First-principles data

Q: What does r2SCAN meta-GGA give for the recoil ejection of HfCl2 from the surface of amorphous HfO2 with 6.7 OH per nm², then modified (added HCl: 5.0 per nm²) (outward normal kick, whole HfCl2 moiety, anchored by 4 Hf-O and 1 Hf-Cl bonds, Hf 1.85 Å below the highest atom, 1.19 nm² cell, 0 K) (remark: not checked against measurements; a learned potential made the glass)?
A: The neutral HfCl2 removal energy at frozen geometry is 16.00 eV.

Q: What does r2SCAN+rVV10 on r2SCAN geometries give for the recoil ejection of WCl from the surface of pristine W(110) after an uptake of 3.5 Cl atoms nm⁻² (kick along the outward normal to the group WCl as a whole with ligands that it shared with its neighbours, which has 10 W-W and 2 Cl-W bonds to the surface and whose W lies 1.91 Å below the highest atom, 0.85 nm² cell at 0 K) (remark: the same calculation in r2SCAN missed its lab check on differences between elements' cohesive energies)?
A: The neutral WCl removal energy at frozen geometry is 11.43 eV.

Q: What does r2SCAN meta-GGA give for the recoil ejection of F from the surface of AlN(0001) with 75% of a monolayer of F, counted per top Al atom (outward normal impulse on the fluorine atom, bound to the surface via 2 aluminum neighbors and recessed 0.49 Å from the highest atom, 1.00 nm² simulation cell at 0 K) (remark: not checked against measurements)?
A: The unrelaxed binding energy of F (cost of removal as a neutral atom, all atoms fixed) is 7.14 eV.

Task: estimate the r2SCAN meta-GGA result for the recoil ejection of Ti from the surface of (100) face of TiC with no adsorbed species (outward normal impulse on the titanium atom, bound to the surface via 5 carbon neighbors and recessed 0.10 Å from the highest atom, 0.75 nm² simulation cell at 0 K) (remark: not checked against measurements; the free atom's calculated spin isn't the real one's).
Answer: unrelaxed binding energy of Ti (cost of removal as a neutral atom, all atoms fixed) 13.46 eV

Task: estimate the HSE06 on r2SCAN geometries result for the recoil ejection of Ga(OH) from the surface of OH,H-passivated GaN(10-10) (1 OH per outermost Ga, 1 H per outermost N) (T = 0 K, supercell area 0.99 nm², outward normal recoil of the whole Ga(OH) species, with its Ga atom 2.15 Å deeper than the topmost atom and 3 Ga–N bonds to the surface) (remark: not checked against measurements).
Answer: neutral Ga(OH) removal energy at frozen geometry 7.49 eV

Q: What does r2SCAN+rVV10 on r2SCAN geometries give for the recoil ejection of Ti from the surface of TiN(100) slab, bare before N was replaced by 2 O at 8.4 per nm² (outward normal impulse on the titanium atom, bound to the surface via 4 oxygen neighbors and recessed 0.61 Å from the highest atom, 0.71 nm² simulation cell at 0 K) (remark: not checked against measurements; the free atom's calculated spin isn't the real one's)?
A: The unrelaxed binding energy of Ti (cost of removal as a neutral atom, all atoms fixed) is 15.34 eV.

Q: What does RPBE on r2SCAN geometries give for the recoil ejection of SiBr from the surface of Si(100)-(2×1), with one H on each dimer atom, then modified (H replaced by Br: 0.8 per nm²) (kick along the outward normal to the group SiBr as a whole, which has 3 Si-Si bonds to the surface and whose Si lies 2.08 Å below the highest atom, 1.18 nm² cell at 0 K) (remark: the same calculation in r2SCAN missed its lab check on differences between elements' cohesive energies)?
A: The neutral SiBr removal energy at frozen geometry is 5.65 eV.

Q: What does r2SCAN meta-GGA give for the recoil ejection of GeHSiCl3 from the surface of H-terminated Si0.5Ge0.5(100)-(2×1) (one H per dimer atom) after addition of 3.3 HCl per nm² (outward normal recoil of the whole GeHSiCl3 group, 1 Ge-Ge and 1 Ge-Si bonds to the surface, Ge 3.46 Å below the highest atom, 1.22 nm² cell at 0 K) (remark: not checked against measurements)?
A: The neutral GeHSiCl3 removal energy at frozen geometry is 4.34 eV.

Task: estimate the r2SCAN meta-GGA result for the recoil ejection of NH from the surface of initially bare β-Si3N4(10-10), then modified (added HF: 0.8 per nm²) (kick along the outward normal to the group NH as a whole, which has 2 N-Si bonds to the surface and whose N lies 2.06 Å below the highest atom, 1.32 nm² cell at 0 K) (remark: not checked against measurements).
Answer: neutral NH removal energy at frozen geometry 7.03 eV

Task: estimate the r2SCAN meta-GGA result for the recoil ejection of GeF from the surface of initially bare Ge(100), with buckled dimers (p(2×2)), then modified (added F: 1.6 per nm²) (kick along the outward normal to the group GeF as a whole, which has 3 Ge-Ge bonds to the surface and whose Ge lies 1.68 Å below the highest atom, 1.28 nm² cell at 0 K) (remark: this method missed its lab check on differences between elements' cohesive energies).
Answer: neutral GeF removal energy at frozen geometry 4.57 eV

Q: What does r2SCAN+rVV10 on r2SCAN geometries give for the recoil ejection of F from the surface of MgO(100) slab, bare before O was replaced by 2 F at 0.7 per nm² (outward normal impulse on the fluorine atom, bound to the surface via 5 magnesium neighbors and recessed 1.86 Å from the highest atom, 1.41 nm² simulation cell at 0 K) (remark: not checked against measurements)?
A: The unrelaxed binding energy of F (cost of removal as a neutral atom, all atoms fixed) is 7.62 eV.

Q: What does PBEsol on r2SCAN geometries give for the recoil ejection of O from the surface of bare (10-10) surface of wurtzite ZnO (outward normal impulse on the oxygen atom, bound to the surface via 4 zinc neighbors and recessed 0.99 Å from the highest atom, 1.34 nm² simulation cell at 0 K) (remark: not checked against measurements)?
A: The unrelaxed binding energy of O (cost of removal as a neutral atom, all atoms fixed) is 7.06 eV.

Q: What does RPBE on r2SCAN geometries give for the recoil ejection of O from the surface of Ru(0001), with a quarter layer of O in hcp hollows (2×2) (kick 25° from the outward normal at a random open azimuth to the O atom, which has 3 O-Ru bonds to the surface and is outermost, 1.01 nm² cell at 0 K) (remark: the same calculation in r2SCAN missed its lab check on differences between elements' cohesive energies)?
A: The unrelaxed binding energy of O (cost of removal as a neutral atom, all atoms fixed) is 5.53 eV.

Q: What does PBEsol on r2SCAN geometries give for the recoil ejection of SiH from the surface of 4H-SiC(0001), with one H on each top Si atom (kick along the outward normal to the group SiH as a whole, which has 3 Si-C bonds to the surface and whose Si lies 1.49 Å below the highest atom, 0.98 nm² cell at 0 K) (remark: not checked against measurements)?
A: The neutral SiH removal energy at frozen geometry is 10.71 eV.

Task: estimate the r2SCAN meta-GGA result for the recoil ejection of SO2 from the surface of monolayer of MoS2, then modified (S replaced by 2 O: 2.9 per nm²) (kick along the outward normal to the group SO2 as a whole with ligands that it shared with its neighbours, which has 1 S-O and 1 O-Mo bonds to the surface and whose S lies 0.87 Å below the highest atom, 1.40 nm² cell at 0 K) (remark: not checked against measurements).
Answer: neutral SO2 removal energy at frozen geometry 3.02 eV

Q: What does r2SCAN+rVV10 on r2SCAN geometries give for the recoil ejection of F from the surface of pristine Al(100) after an uptake of 9.4 F atoms nm⁻² (momentum imparted along the outward normal to the topmost atom, F, held to the surface by 1 F-Al bond, 1.27 nm² surface cell at 0 K) (remark: the same calculation in r2SCAN missed its lab check on differences between elements' cohesive energies)?
A: The unrelaxed binding energy of F (cost of removal as a neutral atom, all atoms fixed) is 7.18 eV.